In0.4375Al0.375Ga0.1875As/In0.8125Al0.1875P on InP(001) by HSE06+SOC => electron barrier from In₀.₄₃₇₅Al₀.₃₇₅Ga₀.₁₈₇₅As into In₀.₈₁₂₅Al₀.₁₈₇₅P 0.157 eV, hole barrier from In₀.₄₃₇₅Al₀.₃₇₅Ga₀.₁₈₇₅As into In₀.₈₁₂₅Al₀.₁₈₇₅P 0.319 eV, calculated energy gap of In₀.₄₃₇₅Al₀.₃₇₅Ga₀.₁₈₇₅As 1.199 eV, calculated energy gap of In₀.₈₁₂₅Al₀.₁₈₇₅P 1.676 eV
In₀.₄₃₇₅Al₀.₅₆₂₅As₀.₈₇₅P₀.₁₂₅/MgS₀.₅₆₂₅Se₀.₁₂₅Te₀.₃₁₂₅ interface (substrate: InP(110)) by HSE06+SOC (remark: this method failed a lab check: barrier for electrons) => electron barrier from In₀.₄₃₇₅Al₀.₅₆₂₅As₀.₈₇₅P₀.₁₂₅ into MgS₀.₅₆₂₅Se₀.₁₂₅Te₀.₃₁₂₅ 0.376 eV
Al0.75Ga0.25As0.375P0.4375Sb0.1875/Ge on Ge(110) by HSE06+SOC => hole barrier from Al₀.₇₅Ga₀.₂₅As₀.₃₇₅P₀.₄₃₇₅Sb₀.₁₈₇₅ into Ge -0.903 eV, calculated energy gap of Al₀.₇₅Ga₀.₂₅As₀.₃₇₅P₀.₄₃₇₅Sb₀.₁₈₇₅ 1.616 eV, calculated energy gap of Ge 0.716 eV
PbSnO₃/KTaO₃ interface (substrate: KTaO₃(001)) by a dielectric-dependent hybrid+SOC (remark: this method failed a lab check: barrier for electrons) => electron barrier from PbSnO₃ into KTaO₃ 0.023 eV
Ba₃Sc on HfO₂ by r2SCAN (remark: a learned potential made the glass) => separated-electrode WF 2.480 eV
LaSF(001) [P4/nmm]/BaSnO₃(100) [Pm3̄m] interface by r2SCAN+rVV10 with HSE06 band edges => hole barrier from LaSF into BaSnO₃ 0.81 eV, electron barrier from BaSnO₃ into LaSF 0.58 eV
crystalline Hf₃Al on ZrO₂, interfacial oxygen 7 nm⁻² by r2SCAN with HSE06 band edges (remark: a learned potential made the glass; doubtful) => Schottky barrier Φ_p 4.222 eV
BP(110) [F4̄3m]/Zr₃N₄(100) [Pnma] interface by r2SCAN+rVV10 with HSE06 band edges => hole barrier from BP into Zr₃N₄ 0.59 eV, electron barrier from Zr₃N₄ into BP 0.59 eV
Ga₀.₁₂₅Al₀.₈₇₅Sb/Al₀.₉₃₇₅In₀.₀₆₂₅Sb interface (substrate: GaSb(001)) by HSE06+SOC => electron barrier from Ga0.125Al0.875Sb into Al0.9375In0.0625Sb 0.002 eV, hole barrier from Ga0.125Al0.875Sb into Al0.9375In0.0625Sb 0.006 eV, calculated energy gap of Ga0.125Al0.875Sb 1.394 eV, calculated energy gap of Al0.9375In0.0625Sb 1.402 eV
SbI₃(011̄2) [R3̄]/PbTiO₃(100) [P4mm] interface by r2SCAN+rVV10 => work of separation per unit area 0.30 J m-2, minimum atom–atom distance between film and substrate 2.89 Å, interface dipole (ID) -0.16 eV
CuGaO₂(011̄2) [R3̄m]/MgAl₂O₄(100) [Fd3̄m] interface by r2SCAN+rVV10 => work of separation per unit area 1.36 J m-2, minimum atom–atom distance between film and substrate 1.88 Å, interface dipole (ID) -0.35 eV
Pnma PtSi(100) on R-3m Ca2Pt3O8(0001) by r2SCAN+rVV10 (remark: this method failed a lab check: work of separation) => work of separation per unit area 2.41 J m-2